DFT results

When Ga₃GeCN₃ (space group Pm) (at 1.5 gigapascals) is calculated with HSE12, the calculated direct band gap is 3.704 eV. When CdK₂GeO₄ (space group I-4) is calculated with SevenNet-l3i5 (machine-learned potential) (remark: without LO-TO splitting), the maximum zone-center phonon frequency (no LO-TO splitting) is 693 1/cm. When MoW₃ (space group Fm-3m) is calculated with mBEEF, the volume is 15.4 Å3/atom. We ran mBEEF on ErPdCu4 (space group F-43m) and found that its D(E) averaged from about 0.2 eV below to about 0.2 eV above EF is 1.653 states/eV per atom, its spin polarization P close to the Fermi level is -68.64 % and its maximum atom-resolved spin moment is 2.463 Bohr magnetons. When Ti3Ir2Ga3 (space group P-62m) is calculated with MACE-MPA-0 (machine-learned potential), the elastic constant C44 is 64.88 GPa, the Voigt-Reuss-Hill Poisson ratio ν_VRH is 0.320, the longitudinal wave speed cL in a polycrystal is 4.608 km s⁻¹, the isotropic aggregate VS is 2.373 km s⁻¹ and the Debye temperature from elastic constants is 315.9 K. We ran DFT (LDA) on TiTe₂ (space group P6₃mc) ((0001)-plane biaxial strain: +4.5%) (remark: without LO-TO splitting) and found that its maximum zone-center phonon frequency (no LO-TO splitting) is 257 1/cm. We ran DFT (LDA) on GaRh₇ (space group Fm-3m) (+2.4% [001] uniaxial strain) and found that its D(E) averaged from about 0.2 eV below to about 0.2 eV above EF is 1.100 states/eV per atom. When AgAuCa (space group Imm2) is calculated with PET-OMAD-S (machine-learned potential) (remark: without LO-TO splitting), the maximum zone-center phonon frequency (no LO-TO splitting) is 205 1/cm. We ran SevenNet-0 (machine-learned potential) on ThNF (space group R-3m) (+0.75% biaxial strain in the (0001) plane) (remark: without LO-TO splitting) and found that its maximum zone-center phonon frequency (no LO-TO splitting) is 539 1/cm. When GaAlAs2 (space group Cm) is calculated with DFT (LDA), the calculated Eg is 0.97 eV. When GaNaO₂ (space group I-42d) is calculated with DFT-HSE06, the calculated Eg is 4.49 eV. When Ti₃ZrHf₂N₆ (space group C2/m) (at 6 gigapascals) is calculated with DFT-PBEsol, the calculated Eg is 0.00 eV.